Computed values

With r²SCAN+rVV10, we obtain for the reaction O-H* + Cu(acac)2 → O-Cu(acac)* + Hacac (first ligand exchange) on α-cristobalite SiO2(101) surface with a single-silanol density of 4.9 nm⁻² (surface supercell of 1.63 nm²) a H-O distance at the transition state (a bond that the reaction forms) of 1.43 Å, a Cu-O distance at the transition state (a bond that the reaction forms) of 2.06 Å, a O-H distance at the transition state (a bond that the reaction breaks) of 1.04 Å, a Cu-O distance at the transition state (a bond that the reaction breaks, shorter of two) of 1.95 Å, a Cu-O distance at the transition state (a bond that the reaction breaks, longer of two) of 2.55 Å and a lower bound on the transition state's imaginary frequency of 52 cm-1.